First-principles data

crystal & space group & functional & result \\
\hline
La2Te & Cmcm & r²SCAN+rVV10 & bare conduction-electron plasma energy E$_p$ 3.25 eV; minimum unscreened plasma energy over polarizations 1.77 eV; lowest bulk plasmon energy 2.67 eV; width of the transparency window above the plasmon 0.00 eV; Q$_{LSP}$ (−ε′/ε″) at 633 nm 0.41; α$_s$ (opaque sample) 44 % \\
La$_5$RhTe$_4$ & I4/mmm, no. 139 & r²SCAN+rVV10 & bare conduction-electron plasma energy E$_p$ 2.81 eV; minimum unscreened plasma energy over polarizations 1.22 eV; lowest bulk plasmon energy 11.42 eV; α$_s$ (opaque sample) 63 %; daylight transmission at 10 nm thickness 64 %; hyperbolic window width 0.00 eV \\
CaPdSn & P-62m, no. 189 & r2SCAN & bare conduction-electron plasma energy E$_p$ 4.02 eV; minimum unscreened plasma energy over polarizations 3.65 eV; lowest bulk plasmon energy 12.74 eV; Q$_{LSP}$ (−ε′/ε″) at 633 nm 0.26; α$_s$ (opaque sample) 42 %; daylight transmission at 10 nm thickness 32 % \\
NaZrS2 & R-3m & r2SCAN & bare conduction-electron plasma energy E$_p$ 3.93 eV; minimum unscreened plasma energy over polarizations 1.28 eV; lowest bulk plasmon energy 1.81 eV; interband absorption onset energy 2.59 eV; width of the transparency window above the plasmon 0.78 eV; α$_s$ (opaque sample) 60 % \\
Sc$_5$Pt$_6$Sn & Immm, no. 71 & r2SCAN & bare conduction-electron plasma energy E$_p$ 4.51 eV; minimum unscreened plasma energy over polarizations 3.71 eV; lowest bulk plasmon energy 12.52 eV; Q$_{LSP}$ (−ε′/ε″) at 633 nm 0.67; α$_s$ (opaque sample) 37 %; daylight transmission at 10 nm thickness 45 % \\
Mg$_2$Ag$_5$Au$_5$ & C2/m, no. 12 & r2SCAN & bare conduction-electron plasma energy E$_p$ 6.93 eV; minimum unscreened plasma energy over polarizations 6.69 eV; Q$_{LSP}$ (−ε′/ε″) at 633 nm 3.2; α$_s$ (opaque sample) 18 %; daylight transmission at 10 nm thickness 48 %; hyperbolic window width 0.00 eV \\
HfPtCuZn & F-43m, no. 216 & r2SCAN & bare conduction-electron plasma energy E$_p$ 5.04 eV; lowest bulk plasmon energy 14.44 eV; Q$_{LSP}$ (−ε′/ε″) at 633 nm 0.65; α$_s$ (opaque sample) 43 %; daylight transmission at 10 nm thickness 50 %; avg. Im ε$_{inter}$ for λ from 800 to 2500 nm 31 \\
Ir$_2$CuAl$_8$ & Immm, no. 71 & r2SCAN & bare conduction-electron plasma energy E$_p$ 3.42 eV; minimum unscreened plasma energy over polarizations 2.64 eV; lowest bulk plasmon energy 18.77 eV; α$_s$ (opaque sample) 43 %; daylight transmission at 10 nm thickness 17 %; hyperbolic window width 0.00 eV \\
Sc$_6$RhGa$_5$ & Cmmm, no. 65 & r2SCAN & bare conduction-electron plasma energy E$_p$ 2.57 eV; minimum unscreened plasma energy over polarizations 2.31 eV; lowest bulk plasmon energy 14.13 eV; α$_s$ (opaque sample) 43 %; daylight transmission at 10 nm thickness 23 %; hyperbolic window width 0.00 eV \\
LaCu$_9$Al$_2$ & I4$_1$/amd, no. 141 & r2SCAN & bare conduction-electron plasma energy E$_p$ 4.30 eV; minimum unscreened plasma energy over polarizations 4.24 eV; lowest bulk plasmon energy 12.60 eV; Q$_{LSP}$ (−ε′/ε″) at 633 nm 1.2; α$_s$ (opaque sample) 26 %; daylight transmission at 10 nm thickness 37 % \\
MgNi3Ga2 & P6/mmm & r2SCAN & bare conduction-electron plasma energy E$_p$ 5.28 eV; minimum unscreened plasma energy over polarizations 3.20 eV; lowest bulk plasmon energy 14.90 eV; Q$_{LSP}$ (−ε′/ε″) at 633 nm 0.60; α$_s$ (opaque sample) 35 %; daylight transmission at 10 nm thickness 37 % \\
Sc$_2$Cd$_2$C & R-3m, no. 166 & r2SCAN & bare conduction-electron plasma energy E$_p$ 4.16 eV; minimum unscreened plasma energy over polarizations 3.40 eV; lowest bulk plasmon energy 10.22 eV; Q$_{LSP}$ (−ε′/ε″) at 633 nm 0.28; α$_s$ (opaque sample) 37 %; daylight transmission at 10 nm thickness 23 % \\